Simulation summary

| formula | symmetry | system | method | remark | result |
|---|---|---|---|---|---|
| trigonal Li2ZrF6 (lithium hexafluorozirconate) | P-31m | under biaxial strain of -0.5% in the (0001) plane | GGA-PBEsol | doubtful | mean electron effective mass 4.40 electron masses |
| orthorhombic MgZn2O3 | Cmc21 | -2% uniaxial deformation along [010] | SevenNet-0 (machine-learned potential) | - | energy relative to the unstrained cell 1.740 meV/atom; uniaxial stress, positive in tension -2.218 GPa |